{"formula": "alpha-Al2O3", "case": "Ru_{i}, net spin 0 μB at charge +2 and 1 μB at charge +1", "xc": "HISS", "remark": "such values missed their lab check", "energy released on relaxing charge state +2 from the equilibrium geometry of charge state +1 to its own [eV]": 1.80, "Huang–Rhys S of the final charge state +2 after a vertical transition at the geometry of charge state +1": 23, "1D effective phonon energy ħΩ, charge +2, +2/+1 CCD [meV]": 72, "energy released on relaxing charge state +1 from the equilibrium geometry of charge state +2 to its own [eV]": 1.84, "Huang–Rhys S of the final charge state +1 after a vertical transition at the geometry of charge state +2": 25, "1D effective phonon energy ħΩ, charge +1, +2/+1 CCD [meV]": 68}
{"formula": "gas-phase dissociative electron attachment e⁻ + ZnEtBr → ZnBr⁻ + C2H5", "xc": "ωB97M-V//ωB97X-D3(BJ)", "remark": "not checked against measurements", "minimum energy thermochemically required for the reaction at 0 K [eV]": 0.66}
{"formula": "an O vacancy in amorphous In-Zn oxide (In:Zn = 1:2)", "case": "mean over sites, Fermi level at the conduction band minimum, against ½O2", "xc": "HISS", "remark": "a learned potential made the glass; not checked against measurements", "energy required to form the defect in charge state +2 [eV]": 3.71}
{"formula": "one Li atom on a free-standing 1H-WSe2 sheet with an isolated W vacancy", "case": "where it lands from below", "xc": "r2SCAN+rVV10", "remark": "this method missed its lab check", "out-of-plane position relative to the sheet centre plane [angstrom]": -2.74}
{"formula": "Al(110) + 4.4 H/nm² (adsorbed on the bare surface)", "case": "removal of one surface atom as AlH(g), 0.90 nm² cell", "xc": "RPBE//r2SCAN+rVV10", "remark": "not checked against measurements; a rebuilt layer, which a real surface needn't reach; an upper bound", "ΔE_removal at the most favorable site found, with any ligands drawn from the surface [eV]": 2.71}
{"formula": "amorphous InGaZnO4", "case": "10 non-hydroxyl O atoms (those within 4 Å of the defect) at interstitial H (charge -1; as a hydroxyl; nearest metals Zn at 2.4 Å, Zn at 2.6 Å, In at 2.8 Å, In at 2.8 Å and In at 2.9 Å)", "xc": "r2SCAN", "remark": "not checked against measurements; a learned potential made the glass; it may ionize in a larger cell; metals trap two of the electrons, and in HSE06 such forms are almost never as stable as charge +1; without the cell's charged background, about 0.2 eV higher per unit of positive charge", "average initial-state O 1s BE shift vs. the same atoms in the defect-free cell [eV]": 0.00}
{"formula": "Si0.5Ge0.5(100) slab with one Si-bound OH and one Ge-bound H per dimer, alternating between the two sides of the row", "case": "Cl atom (in ClMoO2; bonded to Mo) of the adsorbed product of the step O-H* + MoO2Cl2 → O-MoO2Cl* + HCl, coverage 0.82 per nm²", "xc": "HSE06 ΔSCF on r2SCAN+rVV10 geometries", "remark": "its lab check passed, but had no case like this; one random arrangement of the alloy; the product may have lower forms; less sure, as electrons probably drifted into a level that the hole pulls down", "Cl 2p3/2 XPS peak position on a binding-energy scale zeroed at the adsorbate-free surface's vacuum level and calibrated with one measured line [eV]": 204.44}
{"formula": "surface reaction WHO2Cl* + H* ⟶ WO2Cl* + H2* on the W(110) slab", "xc": "harmonic transition-state theory on RPBE//rev-vdW-DF2", "remark": "probably too high; only an estimate, as no saddle converged", "base-10 logarithm of the per-site forward rate constant in s⁻¹ at 200 °C and unit coverages": -1.1, "base-10 logarithm of the per-site forward rate constant in s⁻¹ at 300 °C and unit coverages": 1.8, "base-10 logarithm of the per-site forward rate constant in s⁻¹ at 400 °C and unit coverages": 3.9, "log₁₀(k_−1/s⁻¹), reverse step, per site with θ = 1 for each reacting adsorbate, T = 300 °C": 4.5}
{"formula": "hydroxylated m-ZrO2(-111) with 4.5 bridging OH/nm²", "case": "tetrakis(dimethylamido)hafnium adsorbed on a full inhibitor layer of (dimethylamino)trimethylsilane (bound by SiMe3(NMe2) + H* → SiC3H9* + C2H7N; 3.0 per nm²), less one molecule per cell,, 1.33 nm² cell", "xc": "transition-state theory on optB88-vdW//r2SCAN+rVV10", "remark": "not checked against measurements; with estimated vibrations", "log10 of the rate constant for non-dissociative desorption in s⁻¹ at 150 °C": 12.4}
{"formula": "TiSi2", "sg": "Fddd", "case": "interstitial S, S takes a site of Si and pushes that atom out, under 1 bar of S2, if no compound forms", "xc": "PBEsol on rescaled r2SCAN geometries", "remark": "not checked against measurements", "log10 of the equilibrium concentration of dissolved S in atoms per host atom at 100 °C": -25.3, "log10 of the equilibrium concentration of dissolved S in atoms per host atom at 400 °C": -16.2, "log10 of the equilibrium concentration of dissolved S in atoms per host atom at 800 °C": -11.9}
{"formula": "LaPd2Al3", "sg": "P6/mmm", "case": "r2SCAN structure", "xc": "r2SCAN", "mean Fermi velocity v_F [×10⁵ m/s]": 7.50}
{"formula": "CH2N(C)CH2* → CH2NC* + CH2* step on the Ni-terminated (100) facet of δ-Ni2Si, indexed with b < a < c", "xc": "harmonic transition-state theory on optB88-vdW//rev-vdW-DF2", "remark": "the same calculation in rev-vdW-DF2 missed its lab check on barriers", "base-10 logarithm of the forward reaction rate constant in s⁻¹ at 200 °C": 2.5, "base-10 logarithm of the forward reaction rate constant in s⁻¹ at 300 °C": 4.5, "base-10 logarithm of the forward reaction rate constant in s⁻¹ at 400 °C": 6.0, "log₁₀(k_−1/s⁻¹), reverse step, per site with θ = 1 for each reacting adsorbate, T = 300 °C": -0.6}
{"formula": "amorphous 1:1:4 indium-gallium-zinc oxide", "case": "Zn atom (bonded to 4 O; to 5 O without the defect; 2.70 Å from the defect) at an O vacancy (charge +2; the missing O was bonded to 1 In and 3 Zn; nearest metals In at 1.6 Å, Zn at 2.5 Å, Zn at 2.5 Å, Zn at 2.7 Å and Ga at 3.0 Å)", "xc": "HSE06 on r2SCAN geometries", "remark": "such values missed their lab check; a learned potential made the glass", "zinc-67 quadrupolar coupling C_Q [MHz]": 24.1}
{"formula": "CaF2-type CoSi2", "case": "Sn_{Co}", "xc": "r2SCAN", "remark": "not checked against measurements", "relaxation volume [Å³]": 20.0, "formation energy sensitivity to equibiaxial tensile strain in the (001) plane, ∂E_form/∂ε [meV/%]": -196, "formation energy change per unit tensile strain under [100] uniaxial stress [meV/%]": -61}
{"formula": "gas-phase dissociative ionization e⁻ + SnF4(PMe3) → SnF3(PMe3) + F⁺ + 2 e⁻", "xc": "ωB97M-V//ωB97X-D3(BJ)", "remark": "not checked against measurements", "minimum energy thermochemically required for the reaction at 0 K [eV]": 22.30}
{"formula": "reaction Ni(acac)2* → Ni(acac)* + acac* on Ni/Si-terminated NiSi(111)", "case": "acac: acetylacetonate", "xc": "RPBE//rev-vdW-DF2", "remark": "DFT didn't follow the whole path", "apparent activation barrier, referenced to the gas-phase reactant [eV]": 0.21}